Relaxed structures from a DFT study of W on Si's site at the Si core of the basal 90° Shockley partial in SiC (P63mc)

They can include metastable forms and reference structures, such as a clean host or a free molecule. Learned potentials proposed many of the starting structures, and made any amorphous part.

The defect in the dipole's cell (C448Si447W, charge -1, net moment 1 μB), relaxed in r2SCAN:
896
Lattice="19.5527 -20.1928 -1.5565 17.7566 20.1928 1.5522 0 0 12.3107" pbc="T T T"
Si 8.974 -2.388 -0.186
C 8.89 -5.505 -0.064
C 17.58 -17.965 -0.011
Si 19.368 -17.343 -0.007
C 19.456 -15.449 -0.009
Si 15.94 -14.793 -0.009
Si 21.243 -14.824 -0.011
C 15.973 -12.902 -0.01
C 21.284 -12.922 -0.013
Si 14.208 -12.273 -0.01
Si 19.513 -12.288 -0.012
Si 24.853 -12.311 -0.021
C 14.206 -10.399 -0.012
C 19.522 -10.395 -0.012
C 24.866 -10.401 -0.015
Si 12.429 -9.791 -0.014
Si 17.743 -9.765 -0.011
Si 23.085 -9.754 -0.013
Si 28.433 -9.763 -0.017
C 12.412 -7.916 -0.019
C 17.722 -7.872 -0.011
C 23.078 -7.844 -0.011
C 28.443 -7.837 -0.011
Si 8.883 -7.355 -0.036
Si 14.172 -7.283 -0.012
Si 19.492 -7.239 -0.01
Si 24.862 -7.194 -0.011
Si 30.235 -7.21 -0.02
C 14.13 -5.406 -0.009
C 19.438 -5.35 -0.009
C 24.837 -5.282 -0.006
C 30.263 -5.3 -0.024
Si 10.645 -4.888 -0.02
Si 5.409 -4.814 -0.022
Si 15.876 -4.748 -0.007
Si 21.205 -4.703 -0.01
Si 32.079 -4.69 -0.012
Si 26.631 -4.611 0.023
C 10.653 -3.057 -0.01
C 5.49 -2.927 -0.019
C 15.774 -2.857 0
C 21.088 -2.81 -0.012
C 32.158 -2.785 -0.014
Si 13.989 -2.255 0.002
Si 3.79 -2.239 0.011
Si 19.27 -2.197 -0.006
Si 24.663 -2.098 0.01
Si 30.356 -2.111 -0.025
C 13.784 -0.367 0.027
C 19.054 -0.312 -0.002
C 36.01 -0.304 -0.002
C 26.573 -2.669 0.074
C 4.055 -0.347 0.072
Si 5.932 0.242 0.123
Si 11.991 0.227 0.07
W 27.323 0.37 0.243
Si 9.406 0.203 1.201
C 8.072 -3.029 1.362
Si 25.192 0.499 1.411
C 8.967 2.094 1.412
C 20.232 -17.981 1.534
C 22.12 -15.467 1.529
C 16.809 -15.431 1.529
Si 23.919 -14.852 1.521
Si 18.585 -14.808 1.528
C 13.327 -12.88 1.528
C 18.625 -12.912 1.527
C 23.954 -12.941 1.52
Si 16.858 -12.28 1.527
Si 22.179 -12.295 1.525
C 11.55 -10.41 1.526
C 16.861 -10.396 1.527
C 22.192 -10.395 1.526
C 27.54 -10.412 1.521
Si 9.773 -9.809 1.522
Si 15.085 -9.775 1.527
Si 20.41 -9.761 1.527
Si 25.761 -9.755 1.523
C 9.765 -7.943 1.51
C 15.064 -7.892 1.526
C 20.393 -7.861 1.528
C 25.762 -7.835 1.528
Si 11.53 -7.326 1.525
Si 16.826 -7.256 1.528
Si 22.17 -7.223 1.528
Si 27.549 -7.187 1.531
C 6.257 -5.457 1.515
C 11.509 -5.464 1.528
C 16.773 -5.371 1.531
C 22.122 -5.33 1.529
C 27.557 -5.271 1.544
Si 8.03 -4.878 1.456
Si 13.242 -4.788 1.529
Si 18.529 -4.725 1.531
Si 23.898 -4.67 1.53
Si 29.387 -4.661 1.529
C 2.889 -2.872 1.541
C 13.167 -2.897 1.541
C 18.413 -2.833 1.533
C 23.783 -2.778 1.532
C 29.454 -2.777 1.531
Si 6.373 -2.359 1.526
Si 11.396 -2.312 1.525
Si 16.612 -2.217 1.54
Si 21.948 -2.17 1.529
Si 33.111 -2.173 1.53
C 21.695 -0.29 1.53
C 33.362 -0.28 1.51
Si 19.899 0.328 1.539
Si 35.159 0.335 1.529
Si 29.896 0.408 1.542
C 14.381 2.177 1.549
C 19.723 2.221 1.541
Si 5.181 2.795 1.544
Si 10.752 2.756 1.514
Si 16.154 2.82 1.544
Si 21.471 2.864 1.54
Si 31.854 2.898 1.549
C 5.249 4.696 1.535
C 10.688 4.658 1.53
C 16.067 4.711 1.541
C 21.395 4.75 1.544
C 31.926 4.786 1.545
Si 7.056 5.306 1.508
Si 12.47 5.314 1.538
Si 17.839 5.354 1.541
Si 23.15 5.399 1.549
Si 28.424 5.452 1.548
C 7.077 7.227 1.526
C 12.444 7.224 1.539
C 17.797 7.25 1.542
C 23.118 7.281 1.546
C 28.426 7.322 1.543
Si 10.655 7.852 1.536
Si 16.013 7.869 1.542
Si 21.343 7.885 1.543
Si 26.651 7.911 1.547
C 10.658 9.769 1.54
C 16.007 9.764 1.543
C 21.329 9.765 1.541
C 26.644 9.776 1.537
Si 14.229 10.401 1.542
Si 19.559 10.395 1.542
Si 24.868 10.381 1.539
C 24.866 12.25 1.534
C 14.252 12.307 1.546
C 19.572 12.286 1.544
Si 16.04 12.929 1.546
Si 21.348 12.897 1.541
C 16.096 14.823 1.549
C 21.389 14.78 1.543
Si 17.89 15.449 1.549
Si 27.653 -2.099 1.643
C 11.155 -0.422 1.591
C 1.345 -0.318 1.552
C 16.39 -0.331 1.557
Si 3.151 0.301 1.568
Si 14.571 0.284 1.582
C 3.353 2.193 1.552
C 30.083 2.306 1.561
C 24.907 2.362 1.555
Si 26.656 2.942 1.58
C 26.669 4.829 1.574
C 18.004 17.346 1.556
Si 16.253 17.994 1.554
C 6.745 -0.524 1.758
C 28.184 -0.334 1.951
C 8.277 -0.528 2.471
Si 8.808 -2.359 2.905
Si 8.883 -7.342 3.044
C 8.879 -5.481 3.019
Si 10.618 -4.833 3.049
Si 24.681 -2.114 3.046
C 24.405 -0.236 3.007
C 30.821 -0.234 3.033
Si 22.566 0.358 3.047
Si 7.941 2.717 2.971
C 7.954 4.64 3.025
C 17.577 -17.964 3.068
Si 19.366 -17.342 3.071
C 19.454 -15.448 3.068
Si 15.95 -14.781 3.068
Si 21.241 -14.823 3.066
C 15.979 -12.895 3.068
C 21.283 -12.921 3.064
Si 14.208 -12.277 3.068
Si 19.512 -12.288 3.066
Si 24.855 -12.313 3.057
C 14.208 -10.403 3.067
C 19.521 -10.396 3.067
C 24.867 -10.402 3.062
Si 12.432 -9.796 3.064
Si 17.742 -9.766 3.067
Si 23.084 -9.757 3.065
Si 28.433 -9.762 3.062
C 12.419 -7.926 3.059
C 17.721 -7.873 3.067
C 23.076 -7.848 3.067
C 28.443 -7.835 3.071
Si 14.174 -7.284 3.063
Si 19.491 -7.24 3.068
Si 24.858 -7.201 3.067
Si 30.235 -7.207 3.074
C 14.133 -5.406 3.064
C 19.436 -5.352 3.069
C 24.829 -5.297 3.068
C 30.264 -5.294 3.083
Si 5.409 -4.819 3.064
Si 15.875 -4.746 3.07
Si 21.203 -4.706 3.068
Si 32.085 -4.693 3.074
Si 26.617 -4.628 3.079
C 5.496 -2.941 3.073
C 10.575 -2.937 3.055
C 15.77 -2.853 3.076
C 21.082 -2.815 3.068
C 32.178 -2.799 3.081
C 26.556 -2.713 3.091
Si 3.785 -2.249 3.081
Si 13.98 -2.249 3.084
Si 19.267 -2.198 3.072
Si 30.397 -2.098 3.066
C 3.972 -0.351 3.111
C 13.698 -0.367 3.139
C 19.045 -0.315 3.071
C 36.004 -0.302 3.078
Si 5.765 0.239 3.146
Si 0.504 0.32 3.095
Si 17.248 0.31 3.084
Si 32.561 0.365 3.061
C 6.068 2.13 3.067
C 11.661 2.118 3.085
C 17.069 2.204 3.081
C 22.352 2.247 3.081
C 32.714 2.26 3.081
Si 2.486 2.83 3.093
Si 13.453 2.781 3.088
Si 18.826 2.842 3.077
Si 24.075 2.92 3.093
Si 34.485 2.871 3.079
Si 29.274 3 3.097
C 13.376 4.68 3.079
C 18.74 4.73 3.079
C 24.031 4.798 3.098
C 29.301 4.854 3.085
Si 9.759 5.277 3.064
Si 15.157 5.334 3.081
Si 20.501 5.372 3.08
Si 25.786 5.436 3.1
Si 31.069 5.437 3.083
C 9.758 7.205 3.074
C 15.122 7.237 3.08
C 20.462 7.263 3.081
C 25.77 7.308 3.089
Si 7.978 7.862 3.068
Si 13.333 7.859 3.08
Si 18.684 7.877 3.08
Si 23.995 7.9 3.084
Si 29.309 7.916 3.082
C 13.332 9.765 3.082
C 18.672 9.765 3.081
C 23.984 9.769 3.078
Si 11.554 10.417 3.08
Si 16.899 10.398 3.081
Si 22.212 10.389 3.08
C 11.57 12.339 3.083
C 16.919 12.296 3.083
C 22.217 12.27 3.079
Si 18.699 12.917 3.083
Si 23.991 12.867 3.073
Si 13.366 12.951 3.083
C 18.754 14.807 3.086
C 13.412 14.85 3.085
Si 20.539 15.426 3.084
Si 15.22 15.468 3.087
C 15.327 17.365 3.09
Si 18.91 17.978 3.095
Si 11.821 0.218 3.186
C 27.532 2.368 3.155
Si 27.875 0.556 3.528
Si 8.339 0.212 4.293
C 8.057 -3.008 4.495
Si 29.98 0.546 4.504
C 8.795 2.08 4.502
C 20.231 -17.979 4.609
Si 22.036 -17.36 4.612
C 22.119 -15.465 4.604
C 16.806 -15.434 4.608
Si 23.919 -14.85 4.596
Si 18.584 -14.81 4.608
C 13.323 -12.888 4.607
C 18.624 -12.913 4.606
C 23.954 -12.94 4.596
Si 16.857 -12.281 4.607
Si 22.178 -12.296 4.602
C 11.55 -10.41 4.603
C 16.861 -10.397 4.607
C 22.191 -10.396 4.604
C 27.539 -10.414 4.597
Si 9.773 -9.81 4.597
Si 15.085 -9.775 4.605
Si 20.41 -9.761 4.605
Si 25.761 -9.755 4.602
C 9.766 -7.945 4.583
C 15.063 -7.89 4.604
C 20.393 -7.861 4.606
C 25.761 -7.834 4.606
Si 11.529 -7.324 4.589
Si 16.825 -7.256 4.606
Si 22.171 -7.222 4.606
Si 27.546 -7.182 4.611
C 6.257 -5.463 4.597
C 11.508 -5.459 4.581
C 16.772 -5.371 4.608
C 22.125 -5.327 4.607
C 27.537 -5.254 4.624
Si 8.021 -4.87 4.555
Si 13.249 -4.799 4.603
Si 18.528 -4.725 4.608
Si 23.904 -4.668 4.606
Si 29.339 -4.604 4.607
C 2.891 -2.866 4.621
C 13.182 -2.918 4.612
C 18.411 -2.834 4.611
C 23.805 -2.769 4.601
C 29.336 -2.631 4.607
Si 11.415 -2.365 4.625
Si 6.376 -2.3 4.609
Si 16.613 -2.217 4.615
Si 21.951 -2.171 4.603
Si 33.127 -2.173 4.609
C 1.36 -0.318 4.644
C 16.403 -0.331 4.622
C 21.689 -0.292 4.578
C 33.37 -0.282 4.612
Si 14.595 0.286 4.639
Si 19.893 0.327 4.6
Si 35.161 0.337 4.62
Si 25.105 0.384 4.603
C 3.368 2.187 4.635
C 14.396 2.179 4.622
C 19.717 2.22 4.615
C 24.954 2.286 4.633
C 30.148 2.399 4.628
Si 10.683 2.683 4.598
Si 5.201 2.781 4.628
Si 16.161 2.823 4.619
Si 21.463 2.863 4.614
Si 31.894 2.94 4.622
C 10.655 4.617 4.609
C 5.256 4.686 4.615
C 16.071 4.713 4.618
C 21.391 4.751 4.619
C 26.66 4.835 4.648
C 31.944 4.813 4.621
Si 7.063 5.293 4.587
Si 12.452 5.294 4.615
Si 17.841 5.355 4.618
Si 23.142 5.414 4.622
Si 28.423 5.446 4.631
C 7.08 7.219 4.603
C 12.436 7.213 4.617
C 17.799 7.251 4.619
C 23.113 7.291 4.622
C 28.426 7.317 4.624
Si 10.653 7.853 4.613
Si 16.014 7.869 4.619
Si 21.34 7.889 4.62
Si 26.65 7.911 4.624
C 10.658 9.769 4.617
C 16.007 9.764 4.62
C 21.327 9.767 4.619
C 26.644 9.774 4.615
Si 14.23 10.403 4.619
Si 19.557 10.396 4.62
Si 24.869 10.383 4.616
C 14.252 12.31 4.621
C 19.571 12.286 4.621
C 24.867 12.255 4.611
Si 16.04 12.93 4.622
Si 21.346 12.897 4.619
C 16.096 14.824 4.625
C 21.389 14.778 4.621
Si 17.891 15.45 4.626
C 18.004 17.348 4.633
Si 16.252 17.994 4.631
Si 27.371 -2.065 4.671
C 6.594 -0.404 4.688
Si 3.179 0.297 4.668
Si 26.667 2.972 4.67
C 11.024 -0.535 4.835
C 26.867 -0.24 4.838
C 9.482 -0.556 5.512
Si 8.974 -2.388 5.97
C 17.58 -17.966 6.145
Si 19.369 -17.343 6.149
C 19.456 -15.45 6.146
Si 15.938 -14.796 6.145
Si 21.243 -14.825 6.145
C 15.971 -12.905 6.145
C 21.284 -12.922 6.142
Si 14.205 -12.276 6.144
Si 19.512 -12.288 6.144
Si 24.853 -12.311 6.135
C 14.205 -10.401 6.143
C 19.521 -10.396 6.144
C 24.865 -10.401 6.14
Si 12.429 -9.791 6.141
Si 17.743 -9.765 6.144
Si 23.084 -9.756 6.143
Si 28.434 -9.765 6.137
C 12.412 -7.916 6.136
C 17.721 -7.873 6.145
C 23.076 -7.847 6.145
C 28.445 -7.841 6.142
Si 8.883 -7.355 6.119
Si 14.172 -7.283 6.143
Si 19.491 -7.24 6.145
Si 24.859 -7.199 6.145
Si 30.236 -7.209 6.135
C 8.89 -5.505 6.092
C 14.13 -5.405 6.146
C 19.436 -5.351 6.147
C 30.264 -5.294 6.13
Si 10.645 -4.888 6.136
Si 5.409 -4.814 6.134
Si 15.876 -4.748 6.148
Si 21.202 -4.705 6.145
Si 32.082 -4.691 6.142
C 10.653 -3.057 6.146
C 5.49 -2.927 6.136
C 21.083 -2.811 6.143
C 32.168 -2.788 6.139
Si 19.266 -2.197 6.149
Si 30.379 -2.109 6.126
C 19.048 -0.312 6.149
C 24.226 -0.26 6.111
C 30.672 -0.22 6.093
Si 22.484 0.35 6.13
Si 32.506 0.369 6.131
C 11.688 2.119 6.141
Si 7.952 2.721 6.09
C 7.958 4.643 6.125
Si 9.759 5.281 6.143
Si 7.978 7.861 6.145
C 24.829 -5.291 6.151
Si 26.62 -4.624 6.183
C 15.774 -2.857 6.155
C 26.563 -2.695 6.242
Si 13.99 -2.255 6.158
Si 3.79 -2.239 6.166
Si 24.64 -2.115 6.169
C 13.784 -0.367 6.182
C 4.055 -0.347 6.228
C 36.011 -0.304 6.156
Si 11.991 0.227 6.225
Si 0.498 0.322 6.171
Si 17.239 0.31 6.164
C 6.099 2.139 6.184
C 17.065 2.203 6.161
C 22.34 2.247 6.15
C 32.703 2.257 6.159
C 27.509 2.354 6.225
Si 13.465 2.793 6.152
Si 18.823 2.84 6.156
Si 24.062 2.934 6.151
Si 29.264 2.946 6.177
Si 34.482 2.867 6.161
C 13.382 4.686 6.154
C 18.739 4.729 6.157
C 24.024 4.806 6.156
C 29.291 4.822 6.17
Si 15.161 5.337 6.155
Si 20.5 5.372 6.158
Si 25.78 5.443 6.177
Si 31.061 5.424 6.161
C 9.759 7.207 6.151
C 15.124 7.239 6.157
C 20.462 7.263 6.159
C 25.768 7.312 6.166
Si 13.335 7.858 6.154
Si 18.683 7.877 6.158
Si 23.993 7.903 6.16
Si 29.309 7.918 6.16
C 13.334 9.762 6.156
C 18.672 9.765 6.159
C 23.983 9.771 6.156
Si 11.556 10.412 6.157
Si 16.898 10.398 6.159
Si 22.211 10.389 6.157
C 11.576 12.327 6.16
C 16.919 12.297 6.161
C 22.217 12.27 6.157
Si 13.369 12.948 6.162
Si 18.699 12.918 6.161
Si 23.991 12.864 6.152
C 13.419 14.846 6.165
C 18.754 14.808 6.164
Si 20.539 15.429 6.163
Si 15.224 15.466 6.165
C 15.336 17.363 6.17
Si 18.912 17.979 6.175
Si 5.931 0.242 6.278
Si 27.154 0.537 6.538
Si 9.406 0.203 7.357
C 8.072 -3.029 7.517
Si 8.03 -4.878 7.612
Si 25.06 0.537 7.575
C 8.967 2.094 7.568
C 20.231 -17.981 7.691
C 22.12 -15.467 7.685
C 16.806 -15.433 7.683
Si 23.919 -14.852 7.677
Si 18.583 -14.809 7.683
C 13.326 -12.883 7.684
C 18.624 -12.913 7.682
C 23.954 -12.941 7.676
Si 16.856 -12.282 7.682
Si 22.178 -12.296 7.68
C 11.55 -10.409 7.681
C 16.861 -10.398 7.682
C 22.191 -10.396 7.681
C 27.54 -10.413 7.676
Si 9.773 -9.809 7.678
Si 15.085 -9.776 7.682
Si 20.409 -9.762 7.683
Si 25.761 -9.757 7.679
C 9.765 -7.943 7.666
C 15.064 -7.892 7.68
C 20.391 -7.862 7.684
C 25.763 -7.837 7.683
Si 11.53 -7.326 7.68
Si 16.825 -7.256 7.684
Si 22.168 -7.225 7.684
Si 27.552 -7.195 7.685
C 6.257 -5.457 7.67
C 11.509 -5.464 7.684
C 16.773 -5.371 7.686
C 22.118 -5.331 7.685
C 27.562 -5.285 7.693
Si 13.242 -4.788 7.684
Si 18.528 -4.725 7.687
Si 23.893 -4.674 7.688
Si 29.387 -4.663 7.684
C 2.889 -2.872 7.697
C 13.168 -2.897 7.696
C 18.412 -2.832 7.689
C 23.772 -2.782 7.692
C 29.46 -2.768 7.685
Si 6.372 -2.36 7.681
Si 11.396 -2.312 7.681
Si 16.612 -2.216 7.696
Si 21.937 -2.172 7.687
Si 33.116 -2.175 7.685
Si 27.663 -2.105 7.75
C 11.155 -0.422 7.747
C 1.345 -0.318 7.709
C 16.39 -0.331 7.713
C 21.674 -0.292 7.681
C 33.357 -0.282 7.67
Si 3.151 0.301 7.724
Si 14.571 0.284 7.737
Si 19.886 0.328 7.692
Si 35.158 0.335 7.687
Si 29.936 0.391 7.677
C 3.353 2.193 7.707
C 14.381 2.177 7.704
C 19.718 2.221 7.694
C 30.084 2.287 7.713
C 24.901 2.395 7.704
Si 5.181 2.795 7.7
Si 10.752 2.756 7.67
Si 16.154 2.82 7.7
Si 21.464 2.865 7.692
Si 31.856 2.892 7.701
C 5.249 4.696 7.69
C 10.688 4.658 7.685
C 16.067 4.711 7.696
C 21.392 4.752 7.697
C 31.921 4.78 7.699
C 26.661 4.851 7.724
Si 7.056 5.306 7.663
Si 12.47 5.314 7.693
Si 17.839 5.354 7.696
Si 23.144 5.407 7.702
Si 28.423 5.456 7.704
C 7.078 7.227 7.681
C 12.444 7.224 7.695
C 17.798 7.25 7.697
C 23.116 7.287 7.699
C 28.425 7.323 7.698
Si 10.655 7.851 7.691
Si 16.014 7.869 7.697
Si 21.341 7.887 7.698
Si 26.65 7.915 7.702
C 10.659 9.767 7.695
C 16.007 9.763 7.698
C 21.328 9.766 7.697
C 26.644 9.778 7.692
Si 14.23 10.401 7.697
Si 19.558 10.396 7.698
Si 24.867 10.382 7.694
C 14.252 12.307 7.7
C 19.572 12.287 7.699
C 24.866 12.251 7.689
Si 16.04 12.929 7.701
Si 21.347 12.898 7.697
C 16.097 14.823 7.704
C 21.389 14.78 7.698
Si 17.891 15.449 7.704
C 18.005 17.345 7.711
Si 16.255 17.994 7.709
Si 26.654 2.993 7.751
C 6.745 -0.524 7.914
C 28.18 -0.249 7.852
C 8.277 -0.528 8.627
Si 8.808 -2.359 9.06
Si 7.941 2.717 9.127
C 17.573 -17.965 9.224
Si 19.364 -17.342 9.227
C 19.452 -15.449 9.223
Si 15.948 -14.784 9.223
Si 21.24 -14.823 9.222
C 15.978 -12.897 9.223
C 21.282 -12.921 9.22
Si 14.209 -12.276 9.223
Si 19.511 -12.288 9.222
Si 24.855 -12.313 9.213
C 14.208 -10.402 9.221
C 19.521 -10.396 9.222
C 24.867 -10.402 9.218
Si 12.432 -9.796 9.219
Si 17.742 -9.766 9.222
Si 23.085 -9.757 9.22
Si 28.434 -9.764 9.218
C 12.419 -7.926 9.214
C 17.721 -7.874 9.223
C 23.076 -7.848 9.222
C 28.444 -7.839 9.226
Si 8.883 -7.342 9.2
Si 14.174 -7.284 9.218
Si 19.49 -7.24 9.223
Si 24.859 -7.202 9.222
Si 30.237 -7.212 9.227
C 8.879 -5.481 9.175
C 14.134 -5.406 9.219
C 19.436 -5.351 9.226
C 24.831 -5.298 9.221
C 30.267 -5.302 9.233
Si 5.409 -4.819 9.22
Si 10.618 -4.833 9.204
Si 15.875 -4.746 9.225
Si 21.202 -4.705 9.225
Si 32.088 -4.699 9.228
Si 26.623 -4.636 9.216
C 5.496 -2.941 9.228
C 10.575 -2.938 9.211
C 15.77 -2.853 9.233
C 21.08 -2.814 9.227
C 32.184 -2.804 9.234
C 26.574 -2.727 9.206
Si 3.785 -2.249 9.236
Si 13.98 -2.248 9.24
Si 19.266 -2.197 9.23
Si 24.685 -2.108 9.2
Si 30.409 -2.12 9.227
C 19.044 -0.314 9.23
C 36.001 -0.303 9.236
C 24.358 -0.228 9.15
C 30.794 -0.248 9.194
Si 17.248 0.311 9.242
Si 22.538 0.361 9.199
Si 32.547 0.36 9.222
C 6.068 2.13 9.223
C 11.662 2.118 9.241
C 17.068 2.204 9.237
C 22.342 2.25 9.232
C 32.709 2.254 9.235
Si 2.486 2.829 9.249
Si 13.453 2.781 9.244
Si 18.825 2.842 9.234
Si 34.482 2.869 9.235
Si 29.27 2.991 9.249
C 7.954 4.64 9.181
C 13.377 4.679 9.235
C 18.74 4.73 9.235
C 24.024 4.811 9.249
C 29.299 4.847 9.238
Si 9.759 5.277 9.219
Si 15.158 5.334 9.236
Si 20.501 5.373 9.237
Si 31.068 5.433 9.239
C 9.758 7.205 9.229
C 15.122 7.237 9.236
C 20.462 7.263 9.237
C 25.768 7.316 9.243
Si 7.978 7.861 9.223
Si 13.334 7.858 9.236
Si 18.684 7.877 9.236
Si 23.992 7.903 9.239
Si 29.31 7.918 9.237
C 13.333 9.764 9.237
C 18.672 9.765 9.236
C 23.982 9.771 9.234
Si 11.554 10.416 9.234
Si 16.899 10.398 9.237
Si 22.211 10.39 9.235
C 11.571 12.337 9.236
C 16.919 12.297 9.239
C 22.217 12.271 9.235
Si 13.367 12.949 9.238
Si 18.699 12.917 9.239
Si 23.99 12.867 9.228
C 13.414 14.848 9.239
C 18.754 14.807 9.242
Si 20.538 15.426 9.24
Si 15.222 15.466 9.242
C 15.33 17.365 9.245
C 3.973 -0.351 9.266
C 13.699 -0.366 9.295
Si 5.765 0.239 9.302
Si 11.821 0.218 9.342
Si 0.502 0.32 9.252
C 27.518 2.372 9.289
Si 24.058 2.939 9.251
Si 25.779 5.449 9.257
Si 18.91 17.978 9.251
Si 27.84 0.546 9.536
Si 8.339 0.212 10.448
C 9.766 -7.945 10.739
Si 11.529 -7.324 10.744
C 11.508 -5.459 10.737
Si 8.021 -4.87 10.711
C 8.057 -3.008 10.651
C 29.347 -2.657 10.749
C 21.695 -0.289 10.742
C 26.784 -0.324 10.706
Si 29.93 0.531 10.672
C 8.795 2.08 10.658
Si 7.063 5.293 10.742
C 20.23 -17.979 10.764
Si 22.036 -17.36 10.767
C 22.119 -15.465 10.759
C 16.805 -15.434 10.763
Si 23.919 -14.85 10.752
Si 18.583 -14.81 10.763
C 13.329 -12.881 10.763
C 18.624 -12.913 10.761
C 23.953 -12.94 10.752
Si 16.857 -12.281 10.762
Si 22.178 -12.295 10.757
C 11.551 -10.41 10.758
C 16.861 -10.397 10.761
C 22.191 -10.395 10.759
C 27.539 -10.414 10.753
Si 9.774 -9.81 10.753
Si 15.085 -9.774 10.76
Si 20.41 -9.76 10.76
Si 25.761 -9.755 10.757
C 15.063 -7.89 10.759
C 20.394 -7.86 10.762
C 25.762 -7.834 10.761
Si 16.825 -7.255 10.761
Si 22.172 -7.22 10.761
Si 27.547 -7.182 10.765
C 6.257 -5.463 10.752
C 16.772 -5.37 10.764
C 22.129 -5.324 10.762
C 27.539 -5.254 10.772
Si 13.249 -4.799 10.758
Si 18.528 -4.725 10.765
Si 23.909 -4.662 10.76
Si 29.345 -4.616 10.757
C 2.891 -2.866 10.777
C 13.182 -2.918 10.768
C 18.412 -2.833 10.768
C 23.815 -2.764 10.755
Si 11.415 -2.365 10.781
Si 6.376 -2.3 10.764
Si 16.613 -2.217 10.772
Si 21.959 -2.168 10.759
Si 33.121 -2.175 10.769
Si 27.397 -2.084 10.79
C 6.594 -0.404 10.843
C 1.36 -0.318 10.799
C 16.404 -0.331 10.779
C 33.354 -0.282 10.772
Si 3.179 0.297 10.823
Si 14.596 0.286 10.795
Si 19.896 0.328 10.761
Si 35.153 0.336 10.777
Si 25.09 0.409 10.752
C 3.367 2.187 10.791
C 14.397 2.179 10.778
C 19.717 2.221 10.772
C 24.935 2.304 10.771
C 30.138 2.382 10.776
Si 10.683 2.683 10.753
Si 5.201 2.781 10.783
Si 16.162 2.823 10.776
Si 21.462 2.864 10.773
Si 31.885 2.931 10.776
Si 26.655 2.979 10.822
C 10.655 4.617 10.764
C 5.256 4.686 10.771
C 16.071 4.713 10.774
C 21.392 4.752 10.775
C 26.662 4.844 10.792
C 31.94 4.807 10.776
Si 12.453 5.294 10.77
Si 17.841 5.355 10.774
Si 23.143 5.414 10.783
Si 28.426 5.448 10.786
C 7.08 7.219 10.758
C 12.436 7.213 10.772
C 17.799 7.251 10.775
C 23.114 7.291 10.779
C 28.427 7.319 10.777
Si 10.653 7.852 10.768
Si 16.015 7.869 10.774
Si 21.34 7.889 10.776
Si 26.651 7.911 10.781
C 10.659 9.768 10.772
C 16.007 9.764 10.775
C 21.327 9.767 10.774
C 26.644 9.774 10.771
Si 14.23 10.403 10.775
Si 19.557 10.395 10.775
Si 24.869 10.383 10.772
C 14.252 12.309 10.777
C 19.571 12.286 10.777
C 24.867 12.254 10.766
Si 16.04 12.93 10.778
Si 21.346 12.897 10.775
C 16.096 14.824 10.781
C 21.389 14.778 10.777
Si 17.891 15.45 10.782
C 18.003 17.349 10.789
Si 16.251 17.994 10.788
C 11.024 -0.536 10.991
C 9.482 -0.556 11.668
Si 7.952 2.721 12.245
C 24.254 -0.254 12.269
C 30.641 -0.224 12.261
Si 0.497 0.322 12.325
Si 17.243 0.31 12.321
Si 22.508 0.358 12.292
Si 32.489 0.37 12.295
C 6.099 2.139 12.339
C 11.688 2.119 12.296
C 17.067 2.203 12.317
C 22.342 2.25 12.308
C 32.696 2.257 12.316
C 27.528 2.411 12.349
Si 13.465 2.793 12.308
Si 18.826 2.84 12.314
Si 24.072 2.922 12.314
Si 34.477 2.867 12.317
Si 29.275 2.969 12.324
C 7.958 4.643 12.28
C 13.382 4.686 12.31
C 18.74 4.729 12.314
C 24.03 4.799 12.315
C 29.307 4.842 12.322
Si 9.759 5.281 12.299
Si 15.161 5.337 12.311
Si 20.502 5.371 12.315
Si 25.788 5.43 12.337
Si 31.069 5.434 12.317
C 9.759 7.208 12.306
C 15.124 7.238 12.312
C 20.462 7.262 12.315
C 25.771 7.305 12.322
Si 7.978 7.861 12.301
Si 13.335 7.858 12.31
Si 18.684 7.877 12.314
Si 23.996 7.899 12.318
Si 29.311 7.918 12.315
C 13.335 9.762 12.312
C 18.672 9.765 12.314
C 23.984 9.768 12.312
Si 11.556 10.411 12.312
Si 16.899 10.398 12.315
Si 22.212 10.388 12.313
C 11.576 12.326 12.315
C 16.918 12.297 12.317
C 22.217 12.269 12.312
Si 13.369 12.947 12.318
Si 18.699 12.918 12.316
Si 23.991 12.864 12.307
C 13.418 14.846 12.322
C 18.753 14.808 12.319
Si 20.539 15.429 12.318
Si 15.223 15.466 12.321
C 15.333 17.364 12.326
Si 18.912 17.979 12.331
